* Br2SSc2Se (Pmm2): r2SCAN+rVV10 shifted to the HSE06 gap n∞ 2.35, ε∞ 5.52, real part of the complex refractive index at 589 nm 2.52, Δn (long-wavelength limit) 0.199, double refraction for 589 nm light 0.305, lowest photon energy with direct absorption coefficient α_dir ≥ 1 μm⁻¹ 3.02 eV
* AgF9Te2 (P-1): r2SCAN shifted to the HSE06 gap lowest photon energy with direct absorption coefficient α_dir ≥ 1 μm⁻¹ 5.53 eV, calculated energy difference ΔE (absorption onset minus band gap) 0.03 eV, lowest photon energy with direct absorption coefficient α_dir ≥ 10 μm⁻¹ 5.64 eV, direct-transition absorption coefficient α(589 nm) 0.00 per μm, maximum theoretical PV efficiency for a 0.5-micrometer-thick absorber (direct absorption only) 0.0 %
* Ca3Ga2Pd6 (Im-3m): r2SCAN Ca 3d projected DOS at the Fermi level (states/eV per Ca atom) 0.32, Pd 4d projected DOS at the Fermi level (states/eV per Pd atom) 0.18, Ga 4s projected DOS at the Fermi level (states/eV per Ga atom) 0.053, Ga 4p projected DOS at the Fermi level (states/eV per Ga atom) 0.47
* Pd3Se (Cmcm): r2SCAN average net Bader charge per Pd atom 0.04 e, average net Bader charge per Se atom -0.13 e
* F12Hg4Ra (Im-3m): r2SCAN total DOS at the Fermi energy calculated with SOC 0.29 per eV per atom
* Sc4AgZn3 (R-3m): r2SCAN plasma frequency ωp 4.05 eV, root mean square (RMS) electron velocity on the Fermi surface 4.03 ×10⁵ m/s, ρλ 12.8 ×10⁻¹⁶ Ω m², minimum plasma energy ħω_p 3.88 eV, maximum plasma frequency 4.14 eV, ρλ product along the best axis 12.4 ×10⁻¹⁶ Ω m²
* AuBr8Fe2 (C2/m): r2SCAN+U+rVV10 shifted to the HSE06 gap calculated energy difference ΔE (absorption onset minus band gap) 0.08 eV, lowest photon energy with direct absorption coefficient α_dir ≥ 10 μm⁻¹ 2.21 eV, direct-transition absorption coefficient α(589 nm) 8.9 per μm, maximum theoretical PV efficiency for a 0.5-micrometer-thick absorber (direct absorption only) 24.0 %
* Ga2MgTi2 (P4/mbm): r2SCAN per-atom electron population of the occupied Ti(3d) states 3.0, DOS-weighted average of E − EF over occupied Ti 3d states -1.56 eV, per-atom electron population of the occupied Ga(4s) states 1.2, DOS-weighted average of E − EF over occupied Ga 4s states -7.05 eV, per-atom electron population of the occupied Ga(4p) states 2.8, DOS-weighted average of E − EF over occupied Ga 4p states -2.91 eV